formula	space group	case	theory	remark	substitution energy E_sub [eV]
Mo3Al2C	#213	Tl substituting for Al, 1/8 substitution	SCAN	doubtful: it includes the strain energy of another functional's geometry	1.87
Sn4S3Se3Te2	#6	As substituting for S (site 3 of 3), 1/6 substitution	HSE06+D3(BJ)	-	1.27
Ti2Nb5Mo	#139	W substituting for Nb (14-fold site), 1/20 substitution	SevenNet-l3i5 (machine-learned potential)	-	-0.12
CaSiN2 (calcium silicon nitride)	#122	Sb substituting for Si, 1/16 substitution	DFT-PBEsol	-	6.06
InAu5Sb2	#11	Cd substituting for In, 1/4 substitution	DFT-HSE06	-	0.12
Ta5Ti3C8	#21	Nb substituting for Ti (site 2 of 2), 1/6 substitution	SCAN+rVV10	doubtful: it includes the strain energy of another functional's geometry	1.06
chalcopyrite copper aluminum telluride	-	Pd substituting for Al, 1/8 substitution	DFT (LDA)	doubtful: it includes the strain energy of another functional's geometry	1.26
CoCu3Al4	#123	Si substituting for Al (next to 6 Al and 8 Cu), 1/16 substitution	DFT-PBEsol	-	0.85
LaPd4Se2	#136	Te substituting for Se, 1/8 substitution	DFT-r2SCAN	-	0.11
zinc-blende beryllium telluride	-	P substituting for Te, 1/27 substitution	MACE-MPA-0 (machine-learned potential)	-	0.43
SrY3Zn4	P4/mmm	Ba substituting for Sr, 1 in 4	DFT-HSE06	-	0.47
Ta4SiSe8	F-43m	Bi substituting for Si, 1 in 4	optB88-vdW	doubtful: it includes the strain energy of another functional's geometry	-0.06